crystal  symmetry  theory  remark  energy of mixing from La3TaO7 and Y3TaO7 in the Cmcm structure [meV/atom]
monoclinic LaY5Ta2O14  C2/m  r²SCAN  doubtful: the cell and its end members may not have kept one structure  -18.48
monoclinic La5YTa2O14  C2/m  PBEsol  doubtful: the cell and its end members may not have kept one structure  22.40